Computed values

crystal	space group	system	theory	remark	result
Cu2CdSiSe2S2	C2	-	GLLB-SC	-	computed E_g,dir − E_g (GLLB-SC) 0.00 eV
Tb2OSeF2	P63/m, hexagonal	-	DFT (r2SCAN)	-	ΔH_f -3.8 eV per atom
cobalt palladium arsenide CoPdAs4	P21/c, monoclinic	-	DFT (r2SCAN)	-	cell volume per atom 17 Å³ per atom
silver cadmium indium sulfide AgCd2InS4	Cm, monoclinic	(001) surface plane	DFT (r2SCAN)	may be polar	surface energy γ 0.5 J m⁻²
Sc3MgRh4 intermetallic	R-3m, rhombohedral	-	DFT (r2SCAN)	-	B_0 144 GPa
TbPtIn intermetallic	P-62m, hexagonal	-	Meep, on r²SCAN	-	wire-grid polarisation extinction ratio for 193 nm light 14.4 dB; 193 nm transmittance as a wire-grid polarizer 26 %
Al4Sb3P	I-42m	-	G0W0 with spin-orbit coupling	-	computed bandgap energy 1.7 eV
Cu2Ti3V(PO4)6	P1	-	r²SCAN+U	-	cell volume per atom 12 Å³ per atom
barium tantalum oxide BaTa7O9	P4/mmm, tetragonal	-	DFT (r2SCAN)	-	density ρ 11.80 g/cm3; energy relative to competing phases 29 meV/atom; cohesive energy (E_coh) 7.40 eV per atom; density of states at the Fermi level 0.16 per eV per atom
chalcopyrite BeSnP2	-	-	hybrid DFT (HSE06)	-	computed bandgap energy 1.6 eV
AgBiO2	P21/m	-	HSE06 with spin-orbit coupling	-	E_inv (HSE06, negative for inverted bands) 2.90 eV; HSE06+SOC band gap 2.11 eV; HSE06 topologically non-trivial gap 0.00 eV
NbIr2 intermetallic	I41/amd, tetragonal	(112) surface plane	DFT (r2SCAN)	-	vacuum work function 4.4 eV
orthorhombic LaScO3	Pnma	-	Boltzmann equation in the hybrid HSE06	-	fractional contribution of the wave-like channel to κ_ph at T = 300 K (BTE, HSE06 force constants) 8.68 %; ratio of largest to smallest principal lattice thermal conductivity at 300 K from the phonon Boltzmann equation at the HSE06 level 1.18; HSE06 lattice thermal conductivity along the least conductive direction at 300 K 4.57 W m-1 K-1; avg. phonon linewidth/frequency (300 K, BTE, HSE06) 2.71 %; orientationally averaged κ_ph at T = 300 K from the BTE with HSE06 force constants 5.02 W m-1 K-1
copper iron niobium oxide CuFe2Nb3O12	P-1, triclinic	-	r²SCAN+U	-	B_0 108 GPa
copper beryllium tin telluride Cu2BeSnTe4	I-42m, tetragonal	(112) surface plane	r²SCAN+rVV10	-	surface energy γ 0.5 J m⁻²
Rh2Pd3 intermetallic	R-3m, rhombohedral	(01-15) surface plane	DFT-PBEsol	-	surface energy γ 1.9 J m⁻²